- HfSnPtTe6 (P3m1): HSEsol density of states within about 0.2 eV of the Fermi energy 0.199 states/eV per atom
- Zr6RuCd2 (P-62m): LDA density of states within about 0.2 eV of the Fermi energy 1.056 states/eV per atom
- MoRuCoAl (Pmmm, orthorhombic), in the TaRuCoAl lattice: r2SCAN density of states within about 0.2 eV of the Fermi energy 0.378 states/eV per atom, average electron speed at the Fermi level 5.050 10⁵ m/s, spin polarisation in the vicinity of the Fermi level 50.59 %, largest atomic spin magnetic moment 1.585 μ_B, orbital moment m_orb of the most strongly magnetic element 0.062 μ_B
- BaCu (Pnma, orthorhombic): WC density of states within about 0.2 eV of the Fermi energy 0.642 states/eV per atom
- Y2Ag5Si2 (P4/mmm): vdW-DF-cx density of states within about 0.2 eV of the Fermi energy 0.509 states/eV per atom
- NaZnBiSb (I4/mmm, tetragonal): HSE06 density of states within about 0.2 eV of the Fermi energy 0.327 states/eV per atom
- Mn2B (I4/mcm, tetragonal): vdW-DF2 density of states within about 0.2 eV of the Fermi energy 1.002 states/eV per atom
- Sr2CoPt3Si4 (P-4m2): WC density of states within about 0.2 eV of the Fermi energy 0.467 states/eV per atom, spin polarisation in the vicinity of the Fermi level 1.78 %, largest atomic spin magnetic moment 0.834 μ_B
- Cu2CdPbS3Te (Cm): MVS density of states within about 0.2 eV of the Fermi energy 0.133 states/eV per atom
- TiIrGe (P-6m2, hexagonal): HSE06 density of states within about 0.2 eV of the Fermi energy 0.493 states/eV per atom, average electron speed at the Fermi level 5.688 10⁵ m/s, VRH shear modulus G 88.17 GPa, E_VRH 233.3 GPa, c11 405.1 GPa, c12 238.8 GPa
- CrNi6Sn (P4/mmm, tetragonal): PBEsol density of states within about 0.2 eV of the Fermi energy 0.925 states/eV per atom, spin polarisation in the vicinity of the Fermi level 61.85 %, largest atomic spin magnetic moment 1.682 μ_B, magnetocrystalline anisotropy energy (MAE, easy axis positive) 0.003 meV/atom, volumetric magnetocrystalline anisotropy K_mc (positive for easy axis, negative for easy plane) 0.037 MJ/m³, orbital moment m_orb of the most strongly magnetic element 0.007 μ_B
- hcp Mg, +1% equibiaxial strain in (0001): LDA (remark: doubtful) density of states within about 0.2 eV of the Fermi energy 0.377 states/eV per atom
- ScNb4Fe5 (P4/mmm, tetragonal), uniaxial strain ε = -1.2% along [100]: PBEsol density of states within about 0.2 eV of the Fermi energy 0.816 states/eV per atom, spin polarisation in the vicinity of the Fermi level 61.31 %, largest atomic spin magnetic moment 1.171 μ_B, ΔE vs. the undeformed cell 1.448 meV/atom, σ (uniaxial, tension positive) -2.491 GPa
- Co2Fe2Ni3 (Cm): r2SCAN density of states within about 0.2 eV of the Fermi energy 0.850 states/eV per atom, spin polarisation in the vicinity of the Fermi level -67.20 %, largest atomic spin magnetic moment 2.997 μ_B
- WC2 (R-3m, rhombohedral): WC density of states within about 0.2 eV of the Fermi energy 0.276 states/eV per atom, average electron speed at the Fermi level 9.143 10⁵ m/s
- CuO (Cmce, orthorhombic), input structure: Cmce, No. 64: rev-vdW-DF2 density of states within about 0.2 eV of the Fermi energy 0.764 states/eV per atom
- W2MoPt (R-3m): HSE06 density of states within about 0.2 eV of the Fermi energy 0.646 states/eV per atom, average electron speed at the Fermi level 5.079 10⁵ m/s
- UAs (P63/mmc, hexagonal): PBEsol+SOC density of states within about 0.2 eV of the Fermi energy 3.112 states/eV per atom, largest atomic spin magnetic moment 2.077 μ_B, magnitude of the largest atomic orbital magnetic moment 3.137 μ_B, E − E(Pm-3m) 398.2 meV/atom [observed: UAs (phase not stated): ordered moment 1.89 μB (for U, 78 K, neutron diffraction)]
- YbFeIn5 (P4/mmm): PBEsol+SOC (remark: not the ground state; 4f moments left out) density of states within about 0.2 eV of the Fermi energy 0.736 states/eV per atom, largest atomic spin magnetic moment 1.644 μ_B, magnitude of the largest atomic orbital magnetic moment 0.101 μ_B
- WV2S2Se4 (P3m1, trigonal), +4.5% [11-20]/[1-100] shear strain: LDA density of states within about 0.2 eV of the Fermi energy 0.370 states/eV per atom, spin polarisation in the vicinity of the Fermi level -12.25 %, largest atomic spin magnetic moment 0.807 μ_B
- Co2Al3 (P-3m1, trigonal): LDA density of states within about 0.2 eV of the Fermi energy 0.761 states/eV per atom
- In3Se4 (R-3m, rhombohedral): r2SCAN density of states within about 0.2 eV of the Fermi energy 0.154 states/eV per atom
- PdGa2F5 (P4/mmm, tetragonal): OFR2 density of states within about 0.2 eV of the Fermi energy 0.068 states/eV per atom
- Ta5Ru (Cmmm, orthorhombic), +3% [010]/[100] shear strain: GAM density of states within about 0.2 eV of the Fermi energy 0.833 states/eV per atom, ΔE vs. the undeformed cell 5.836 meV/atom, shearing stress (τ) 3.523 GPa